Calculated properties

GaRu₃Sc₄ (R-3m, rhombohedral) was studied in DFT (PBEsol), where its min. optical phonon freq. at Γ (imag. as negative) equals 104.6 cm⁻¹.
Within r2SCAN meta-GGA, indium-site germanium (Ge_In) in InBi (indium bismuthide) (P4/nmm, tetragonal) (1 in 16) is found to have a mean density of states in a window of roughly ±0.4 eV centred on EF of 0.318 states/eV per atom.
Within r2SCAN meta-GGA, the (11-20) surface plane of CaSiZn (P6₃/mmc, hexagonal) (4.2 Å film) is found to have an electron affinity χ of 3.06 eV.
Within vdW-DF-cx, niobium-site chromium (Cr_Nb) in ordered Ta₀.₇₅Nb₀.₂₅W (Pmmm, orthorhombic) (1 in 4) is found to have a mean density of states in a window of roughly ±0.4 eV centred on EF of 0.696 states/eV per atom.